Q: What does PBE+U give for Sr2CaV2O7 (I4/mmm)?
A: The maximum local spin moment is 0.960 Bohr magnetons.

Task: estimate the rSCAN result for CdCoF₄ (Cmmm) (spins alternating (010) planes).
Answer: maximum local spin moment 2.760 Bohr magnetons

Task: estimate the DFT-HSE06 result for Ba₂FeNbO₆ (barium iron niobate) (Amm2) (spins alternating (001) planes).
Answer: maximum local spin moment 3.969 Bohr magnetons

Q: What does DFT (LDA) give for VSnS₄ (P3m1) (-0.5% biaxial strain in the (0001) plane)?
A: The maximum local spin moment is 0.986 Bohr magnetons.

Q: What does PBE+U give for BaCoMnF₇ (C2)?
A: The maximum local spin moment is 3.840 Bohr magnetons.

Q: What does DFT-PBE give for Lu₃Co₂Si₃ (Cmcm)?
A: The maximum local spin moment is 0.230 Bohr magnetons.

Task: estimate the PBE+U result for K₃NaMnCl₆ (R3̄c) (spins ferromagnetic).
Answer: maximum local spin moment 4.584 Bohr magnetons

Q: What does DFT-r2SCAN give for RbCuMnF₆ (P1̄)?
A: The maximum local spin moment is 3.740 Bohr magnetons.

Q: What does PBE+U give for KNiSnO4 (Pnma)?
A: The maximum local spin moment is 2.050 Bohr magnetons.

Q: What does r2SCAN+rVV10 give for MnSeO₄ (manganese selenate) (Cmcm)?
A: The maximum local spin moment is 4.524 Bohr magnetons.
Measurements on it find an ordered moment of 4.76 μB (α, NiSO4 type, for Mn, 5 K, neutron diffraction).

Q: What does PBE+U give for FeCoV₂O₆ (P1̄)?
A: The maximum local spin moment is 3.720 Bohr magnetons.

Task: estimate the DFT-PBEsol result for NaKNiF₄ (I4mm) (+1.2% biaxial strain in the (001) plane).
Answer: maximum local spin moment 1.693 Bohr magnetons, strain energy Es 1.036 meV/atom and mean biaxial stress (tension positive) 1.393 GPa

Task: estimate the DFT-r2SCAN result for Rb₃MnF₅ (P4/mbm).
Answer: maximum local spin moment 4.520 Bohr magnetons

Q: What does DFT-HSE06 give for YVSe₂Te₂ (P6̄m2)?
A: The maximum local spin moment is 2.150 Bohr magnetons.

Task: estimate the DFT-r2SCAN result for MgCo7O8 (Cm).
Answer: maximum local spin moment 2.570 Bohr magnetons

Task: estimate the PBE+U result for LaMn₂F₁₁ (I4/mcm).
Answer: maximum local spin moment 2.960 Bohr magnetons